With BEEF-vdW, we obtain for a neutral Ni vacancy (next to 6 Ag and 6 Ni) in Ni7Ag2 (P-31m) (27-atom cell) a density of states within about 0.4 eV of the Fermi level of 1.435 states/eV per atom, a spin polarisation near the Fermi level of -67.33 % and a largest spin moment on one atom of 0.654 μB.

With DFT-PBEsol, we obtain for Cu substituting for Fe in SrFe2In3 (Cmcm) (1 in 8) (remark: not the ground state) a density of states within about 0.4 eV of the Fermi level of 0.830 states/eV per atom, a spin polarisation near the Fermi level of -44.19 %, a net spin moment of the cell of 14.28 μB and a largest spin moment on one atom of 2.319 μB.

With DFT-PBEsol, we obtain for Sn substituting for Co in PtCoO2 (R-3m) (1 in 7) a density of states within about 0.4 eV of the Fermi level of 0.372 states/eV per atom.

With DFT (r2SCAN), we obtain for germanium on the silicon site (next to 2 Si) in Si$_4$Y$_3$ (Cmcm) (1 of 16 replaced) a density of states within about 0.4 eV of the Fermi level of 0.336 states/eV per atom.

Calculations on Au$_4$InSn$_2$ (Pbam) with DFT (r2SCAN) yield a density of states within about 0.4 eV of the Fermi level of 0.331 states/eV per atom.

Calculations on a neutral titanium vacancy defect (site 1 of 2) in C$_2$GaSTi$_4$ (P$\bar{6}$m2) (32-atom supercell) with DFT (LDA) yield a density of states within about 0.4 eV of the Fermi level of 0.395 states/eV per atom.

Calculations on a neutral La vacancy in LaScPd6 (P4/mmm) (32-atom cell) with hybrid DFT (HSE06) yield a density of states within about 0.4 eV of the Fermi level of 0.314 states/eV per atom.

With HSEsol, we obtain for Cr$_8$GaTa$_3$ (P3m1) a density of states within about 0.4 eV of the Fermi level of 0.450 states/eV per atom.

With TM, we obtain for MoRh$_2$Zn (P4/mmm) a density of states within about 0.4 eV of the Fermi level of 0.602 states/eV per atom.

With hybrid DFT (HSE06), we obtain for SnGe3Si10 (R3m) a density of states within about 0.4 eV of the Fermi level of 0.051 states/eV per atom.

Calculations on neutral yttrium on the niobium site in C$_3$Nb$_2$Y$_2$ (P$\bar{1}$) (35-atom supercell) with DFT-PBEsol yield a density of states within about 0.4 eV of the Fermi level of 0.474 states/eV per atom.

Calculations on indium on the gold site in AuCaZn$_3$ (C2/c) (1 of 6 replaced) with vdW-DF2 yield a density of states within about 0.4 eV of the Fermi level of 0.459 states/eV per atom.

Calculations on oxygen on the nitrogen site in B$_2$LaNRh$_2$ (I4/mmm) (1 of 5 replaced) with DFT (r2SCAN) yield a density of states within about 0.4 eV of the Fermi level of 0.176 states/eV per atom.

With DFT-PBEsol, we obtain for bismuth on the zirconium site (8-fold site) in Mn5Si3-type Si$_3$Zr$_5$ (5% Bi doping) a density of states within about 0.4 eV of the Fermi level of 0.578 states/eV per atom.

Calculations on ruthenium on the platinum site (11-fold site) in GePt$_2$ (P31m) (1 of 18 replaced) with DFT (r2SCAN) yield a density of states within about 0.4 eV of the Fermi level of 0.315 states/eV per atom.

Calculations on silicon on the aluminum site (site 2 of 4) in Al$_8$Hf$_3$Nb (Cm) (1 of 24 replaced) with DFT-PBEsol yield a density of states within about 0.4 eV of the Fermi level of 0.448 states/eV per atom.